First-principles data

tetragonal Nb3Sb (P4_2/mmc), niobium-site vanadium (site 1 of 2), -2.4% (001) epitaxial strain, dopant fraction 1/24 by DFT-LDA → cell length a 5.078 Å, c 5.279 Å, average nearest-neighbor distance at the 14-coordinate dopant site 2.975 Å, relative change in volume per atom -0.359 %
monoclinic NaLi2F3 (P2_1/m), sodium-site lead, substitution level 1/4 by GGA-PBEsol → cell length a 6.153 Å, b lattice parameter 2.953 Å, c 7.786 Å, average nearest-neighbor distance at the 6-coordinate dopant site 2.678 Å, relative change in volume per atom 22.12 %
rutile vanadium dioxide, vanadium-site bismuth, Bi doping level: 25% by GGA-PBEsol → cell length a 4.649 Å, c 3.066 Å, average nearest-neighbor distance at the 6-coordinate dopant site 2.222 Å, relative change in volume per atom 14.52 %
rhombohedral InAlO3 (R3c) by GGA-PBE → cell length a 5.199 Å, c 13.52 Å, crystallographic density D_x 5.977 g cm⁻³, avg. NN distance r_NN 1.951 Å, average bond length from In to its 6 closest atoms 2.214 Å
L1₁-ordered PtCu, platinum-site silver, Ag doping level: 12.5% by r²SCAN → cell length a 2.730 Å, c 12.78 Å, average nearest-neighbor distance at the 12-coordinate dopant site 2.701 Å, relative change in volume per atom 0.737 %
monoclinic Al2Cu (C2/m) by GGA-PBEsol → cell length a 8.634 Å, b lattice parameter 2.827 Å, c 7.646 Å, crystallographic density D_x 4.527 g cm⁻³, avg. NN distance r_NN 2.623 Å, β angle of the conventional unit cell 112.5 °; vs lab value: Al2Cu (khatyrkite, I4/mcm): density 4.42 g/cm³ (calculated from X-ray cell, natural crystal with minor Zn)
trigonal Si2CGe (P3m1), carbon-site nitrogen (site 1 of 2), substitution level 1/8 by GGA-PBE → cell length a 3.497 Å, c 11.77 Å, average nearest-neighbor distance at the 4-coordinate dopant site 2.075 Å, relative change in volume per atom 0.560 %
monoclinic ZnZrO3 (zinc zirconate) (C2/m) by GGA-PBE → cell length a 12.69 Å, b lattice parameter 3.273 Å, c 6.957 Å, crystallographic density D_x 4.966 g cm⁻³, avg. NN distance r_NN 2.004 Å, β angle of the conventional unit cell 108.8 °